formula, system, theory, remark, result
pristine p(2×2)-reconstructed Si(100) with buckled dimers, "surface Si atom (bonded to 3 Si, and to Cl of the adsorbate; 0.3 Å below the adsorbate-free surface's top heavy atom; one of 2 alike) beside reacted MoOCl4 (split into Cl2MoO (on Si) and 2 × Cl (on Si)), θ = 0.85 nm⁻²", PBEsol ΔSCF on r²SCAN+rVV10 geometries, "its lab check passed, but had no case like this; other products may be lower", Si 2p3/2 XPS binding energy referred to the vacuum level of the surface before adsorption and calibrated to a single measured peak 105.14 eV; EB(Si 2p3/2) − EB(substrate Si 2p3/2) 0.80 eV
hydroxylated α-quartz SiO2(0001) (9.7 geminal OH/nm²), surface Si atom (bonded to 4 O; 1.0 Å below the surface's top heavy atom; one of 7 alike), HSE06 ΔSCF on r²SCAN+rVV10 geometries, "its lab check passed, but had no case like this", Si 2p3/2 core-electron binding energy (CEBE) relative to vacuum after calibration to a single measured line 108.74 eV; EB(Si 2p3/2) − EB(substrate Si 2p3/2) 0.01 eV
"bare, unpassivated (0001) surface of the α polymorph of Al2O3", "Si atom (bonded to 3 H and N, and to O of the surface) of intact adsorbed trisilylamine, θ = 0.73 nm⁻²", HSE06 ΔSCF on r²SCAN+rVV10 geometries, "its lab check passed, but had no case like this; at best metastable, as a reacted form is lower", Si 2p3/2 XPS binding energy referred to the vacuum level of the surface before adsorption and calibrated to a single measured peak 107.06 eV
clean (001) face of TiSi2 in the C54 structure, "surface Si atom (bonded to 2 Si and 4 Ti, and to C of the adsorbate; 0.2 Å above the adsorbate-free surface's top heavy atom) beside reacted InMe3 (split into C2H6In (on Si and Ti) and CH3 (on Si)), θ = 0.64 nm⁻²", PBEsol ΔSCF on r²SCAN+rVV10 geometries, "its lab check passed, but had no case like this; the thin slab distorts; the surface is metastable, as it has a lower form; other products may be lower", "binding energy of the Si 2p3/2 photoemission line (zero at the Fermi level, calibrated using one measured line) 99.51 eV; EB(Si 2p3/2) − EB(substrate Si 2p3/2) 0.35 eV"
"bare CoSi2(111), ending in a Si-Co-Si trilayer", "surface Si atom (bonded to 3 Co and 3 Si, and to 2 C of the adsorbate; 0.2 Å below the adsorbate-free surface's top heavy atom; one of 3 alike) beside intact adsorbed benzene, coverage 0.91 per nm²", r²SCAN ΔSCF on r²SCAN+rVV10 geometries, "its lab check passed, but had no case like this", "binding energy of the Si 2p3/2 photoemission line (zero at the Fermi level, calibrated using one measured line) 99.55 eV; EB(Si 2p3/2) − EB(substrate Si 2p3/2) 0.16 eV; Si 2p3/2 XPS shift due to initial-state effects, measured from the substrate's own peak 0.15 eV; Si 2p3/2 core-level shift from the substrate line (final-state part only) 0.01 eV"
"Ru(0001), with a quarter layer of O in hcp hollows (2×2)", "Si atom (in C3H9Si; bonded to 3 C, and to O of the surface) of the adsorbed product of the step SiMe3(NMe2) → SiMe3* + NMe2*, coverage 0.99 per nm²", PBEsol ΔSCF on r²SCAN+rVV10 geometries, "its lab check passed, but had no case like this; the product may have lower forms", "binding energy of the Si 2p3/2 photoemission line (zero at the Fermi level, calibrated using one measured line) 100.67 eV"
bare (110)-oriented molybdenum surface, "Si atom (in SiH; bonded to H, and to 4 Mo of the surface) of reacted SiH4 (split into SiH (on Mo) and 3 × H (on Mo)), θ = 0.89 nm⁻²", PBEsol ΔSCF on r²SCAN+rVV10 geometries, "its lab check passed, but had no case like this; other products may be lower", "binding energy of the Si 2p3/2 photoemission line (zero at the Fermi level, calibrated using one measured line) 99.10 eV"
β-Si3N4(0001) termination carrying 6.0 NH2 + 6.0 NH per nm², "Si atom (in C6H15O3Si; bonded to 3 O, and to N of the surface) of the adsorbed product of the step N-H* + Si(OEt)4 → N-Si(OEt)3* + EtOH, θ = 0.67 nm⁻²", r²SCAN ΔSCF on r²SCAN+rVV10 geometries, "its lab check passed, but had no case like this; the product may have lower forms", "Si 2p3/2 XPS binding energy referred to the vacuum level of the surface before adsorption and calibrated to a single measured peak 106.07 eV; EB(Si 2p3/2) − EB(substrate Si 2p3/2) 1.40 eV; Si 2p3/2 XPS shift due to initial-state effects, measured from the substrate's own peak 0.69 eV; Si 2p3/2 core-level shift from the substrate line (final-state part only) 0.71 eV"
"bare (010) surface of NiSi (space group Pnma, b < a and b < c)", "surface Si atom (bonded to 4 Ni and Si, and to N of the adsorbate; 0.1 Å above the adsorbate-free surface's top heavy atom) beside reacted SiH(NMe2)3 (split into C6H18N3Si (on Si) and H (on Ni)), θ = 0.89 nm⁻²", r²SCAN ΔSCF on r²SCAN+rVV10 geometries, "its lab check passed, but had no case like this; the thin slab distorts; the surface is metastable, as it has a lower form; other products may be lower", "binding energy of the Si 2p3/2 photoemission line (zero at the Fermi level, calibrated using one measured line) 99.80 eV; EB(Si 2p3/2) − EB(substrate Si 2p3/2) 0.23 eV; Si 2p3/2 XPS shift due to initial-state effects, measured from the substrate's own peak 0.14 eV; Si 2p3/2 core-level shift from the substrate line (final-state part only) 0.09 eV"